1. Nb4Ta2Mo [C2/m], at 3 GPa: DFT-r2SCAN longest distance from Ta to its first shell of neighbours 3.338 Å, change in volume -1.486 %
2. TaPt2S3Se3 [Cm], +1.2% biaxial strain in the (100) plane: r²SCAN+D3(BJ) longest distance from Ta to its first shell of neighbours 3.039 Å, strain normal to the (100) plane -1.293 %
3. Ag3Ta5 [C2/m], +0.8% biaxial strain in the (010) plane: DFT-r2SCAN longest distance from Ta to its first shell of neighbours 3.442 Å, strain normal to the (010) plane -0.722 %
4. ordered Ta0.25Nb0.75CoP [Pm], at 9 GPa: DFT-r2SCAN longest distance from Ta to its first shell of neighbours 2.964 Å, change in volume -3.183 %
5. GaNiTa [Cmcm], -1% biaxial strain in the (010) plane: DFT-r2SCAN longest distance from Ta to its first shell of neighbours 2.933 Å, strain normal to the (010) plane 1.399 %
6. NbTa2ZrHfC5 [Imm2], +1.5% biaxial strain in the (001) plane: DFT-r2SCAN longest distance from Ta to its first shell of neighbours 2.306 Å, strain normal to the (001) plane -0.795 %
7. Co2TaY2 [Immm], +1.5% biaxial strain in the (001) plane: DFT-r2SCAN longest distance from Ta to its first shell of neighbours 2.483 Å, strain normal to the (001) plane -1.444 %
8. Ta6Te3S [Amm2]: r²SCAN+D3(BJ) longest distance from Ta to its first shell of neighbours 3.414 Å
9. ZnTa2 [Fmmm], +1% uniaxial strain along [010]: DFT-r2SCAN longest distance from Ta to its first shell of neighbours 3.537 Å, mean transverse strain -0.299 %
10. PtNiTa [C2/m], at 6 GPa: DFT-r2SCAN longest distance from Ta to its first shell of neighbours 2.803 Å, change in volume -2.346 %
11. Al7Ni2Nb2Ta [Cm], at 8 GPa: DFT-r2SCAN longest distance from Ta to its first shell of neighbours 2.826 Å, change in volume -4.838 %
12. TaScS4 [P2/m], +1.6% biaxial strain in the (100) plane: HSE06+D3 longest distance from Ta to its first shell of neighbours 2.475 Å, strain normal to the (100) plane -0.572 %
13. Na3TaF8 [C2/c], at 8 GPa: DFT-r2SCAN longest distance from Ta to its first shell of neighbours 2.040 Å, change in volume -10.71 %
14. Nb2Ta2CN3 [Cm], -2% uniaxial strain along [100]: DFT-r2SCAN longest distance from Ta to its first shell of neighbours 2.235 Å, mean transverse strain 0.509 %
15. W2TaZrC4 [C2/m], at 4.5 GPa: DFT-r2SCAN longest distance from Ta to its first shell of neighbours 2.274 Å, change in volume -1.374 %
16. Ta3B4 [Immm]: DFT-r2SCAN longest distance from Ta to its first shell of neighbours 2.546 Å